First-principles data

* amorphous InGaZnO4, O atom (bonded to 1 In and 2 Ga; 2.51 Å from the defect) at an O vacancy (charge 0; the missing O was bonded to 3 In and 1 Ga; nearest metals In at 1.9 Å, In at 2.0 Å, In at 2.5 Å, Ga at 2.5 Å and Ga at 2.9 Å): HSE06 on r²SCAN geometries (remark: such values missed their lab check; a learned potential made the glass) ¹⁷O QCC (C_Q) -4.21 MHz
* hydroxylated α-cristobalite SiO2(101) with 4.9 single silanols per nm², reaction O-SiMe3* + SiCl4 → O-SiCl3* + SiMe3Cl (inhibitor's displacement; following O-H* + SiMe3(NMe2) → O-SiMe3* + HNMe2; the grafted Si is bonded to one O of the surface), 1.63 nm² cell: ωB97M-V//r²SCAN+rVV10 with a CCSD(T) cluster correction (remark: not checked against measurements) activation energy from the adsorbed state 2.96 eV, saddle-point energy relative to the separated reactants 2.47 eV, ΔE‡_rev (adsorbed products) 3.12 eV, energetic span of the reaction path, desorption included (largest rise from any state to a later one) 2.96 eV